DFT results

- amorphous SiO2 with 4.1 OH per nm², reaction O-[C3H9Si]* + HfCpCl3 → O-Hf(C5H5)Cl2* + [C3H9Si]Cl (HfCpCl3 = trichloro(cyclopentadienyl)hafnium) at a full inhibitor layer of (dimethylamino)trimethylsilane (bound by SiMe3(NMe2) + H* → SiC3H9* + C2H7N; 2.8 per nm²), less one molecule per cell,, 1.45 nm² cell, gas at 10 Pa: transition-state theory on r2SCAN+rVV10 (remark: not checked against measurements; one patch of a glass that a learned potential made; the slab has a lower form; with estimated vibrations) log10 of the first-order pre-exponential factor for reaction of the adsorbed species in s⁻¹ at 250 °C 12.0, base-10 logarithm of the unimolecular rate constant from the adsorbed state in s⁻¹ at 250 °C -5.6